Simulation summary

[RPBE//rev-vdW-DF2] Ru(dmpd)2 adsorbed on Ru(10-15) precovered with 5.9 NH per nm², 1.69 nm² cell, dmpd: 2,4-dimethylpentadienyl (remark: the same calculation in rev-vdW-DF2 missed its lab check on clean surfaces; the layer rearranges into a higher form than its reference, and a lower one may exist; an adsorbed state may be short-lived; the search may have missed a lower arrangement of the layer): ΔE_ads relative to the clean surface (positive = weaker adsorption) = 3.06 eV
[RPBE//rev-vdW-DF2] C2H5(ads) on Mo(110) precovered with cyclopentadienyl (Cp) groups at 2.3 per nm², supercell area of 1.75 nm² (remark: the same calculation in rev-vdW-DF2 missed its lab check on clean surfaces; the clean surface's cell may differ in width): ΔE_ads relative to the clean surface (positive = weaker adsorption) = 0.42 eV
[r2SCAN+rVV10//rev-vdW-DF2] hydrogen atom on rhodium (211) at a MeCp precoverage of 2.2 per nm², supercell area of 1.78 nm² (remark: the same calculation in rev-vdW-DF2 missed its lab check on clean surfaces; the slab's lower magnetic state isn't used; the clean surface's cell may differ in width): ΔE_ads relative to the clean surface (positive = weaker adsorption) = 0.07 eV
[optB88-vdW//rev-vdW-DF2] NH3 adsorbate on Ir(111) with a preadsorbed Me-amd density of 2.5 nm⁻², 1.61 nm² cell, Me-amd: N,N'-dimethylacetamidinate (remark: the same calculation in rev-vdW-DF2 missed its lab check on clean surfaces; the clean surface's cell may differ in width): ΔE_ads relative to the clean surface (positive = weaker adsorption) = 0.45 eV